DFT results

crystal & space group & case & functional & result \\
\hline
ordered Hf$_{0.2}$Zr$_{0.8}$ & Immm, orthorhombic & (010) in-plane biaxial strain of +2% & DFT-r2SCAN & a-axis lattice constant 3.196 angstrom; unit-cell edge length b 5.013 angstrom; c-axis lattice parameter 14.69 angstrom; mass density 7.665 g/cc; average nearest-neighbor distance 2.983 angstrom; distance from zirconium to the closest atom in its first coordination shell 2.922 angstrom \\
Pb$_5$CdS$_6$ & C2/m, monoclinic & - & DFT-HSE06 & a-axis lattice constant 7.240 angstrom; unit-cell edge length b 12.44 angstrom; c-axis lattice parameter 7.242 angstrom; mass density 7.247 g/cc; average nearest-neighbor distance 2.828 angstrom; β (conventional cell) 109.6 degrees \\
Pt$_2$AgAu$_5$ & I4/mmm, tetragonal & - & DFT-r2SCAN & a-axis lattice constant 5.788 angstrom; c-axis lattice parameter 8.051 angstrom; mass density 18.26 g/cc; average nearest-neighbor distance 2.870 angstrom; distance from silver to the closest atom in its first coordination shell 2.870 angstrom; maximum first-shell bond length around silver 2.894 angstrom \\
In$_2$GaAl$_2$As$_5$ & R3m, rhombohedral & at p = 1 GPa & DFT-r2SCAN & a-axis lattice constant 4.112 angstrom; c-axis lattice parameter 50.54 angstrom; mass density 4.901 g/cc; average nearest-neighbor distance 2.488 angstrom; avg. NN distance at the As site (4 neighbors) 2.523 angstrom \\
Sr$_2$Rh$_3$Mg & R$\bar{3}$m, rhombohedral & - & DFT-r2SCAN & a-axis lattice constant 5.689 angstrom; c-axis lattice parameter 12.88 angstrom; mass density 7.015 g/cc; average nearest-neighbor distance 2.854 angstrom; average nearest-neighbor distance around Sr (CN = 16) 3.288 angstrom \\
Si$_2$CGe & P6$_3$mc, hexagonal & (0001) in-plane biaxial strain of -2.25% & DFT-r2SCAN & a-axis lattice constant 3.382 angstrom; c-axis lattice parameter 11.87 angstrom; mass density 3.979 g/cc; average nearest-neighbor distance 2.025 angstrom; distance from silicon to the closest atom in its first coordination shell 1.913 angstrom; maximum first-shell bond length around silicon 2.026 angstrom \\
Ba$_3$SrNb$_2$O$_9$ & P$\bar{3}$m1, trigonal & - & DFT-r2SCAN & a-axis lattice constant 5.958 angstrom; c-axis lattice parameter 7.644 angstrom; mass density 5.860 g/cc; average nearest-neighbor distance 2.173 angstrom; distance from strontium to the closest atom in its first coordination shell 2.394 angstrom; maximum first-shell bond length around strontium 2.394 angstrom \\
Sc$_2$TiNbGe$_2$ & P$\bar{4}$m2, tetragonal & - & DFT-r2SCAN & a-axis lattice constant 3.908 angstrom; c-axis lattice parameter 7.356 angstrom; mass density 5.559 g/cc; average nearest-neighbor distance 2.782 angstrom \\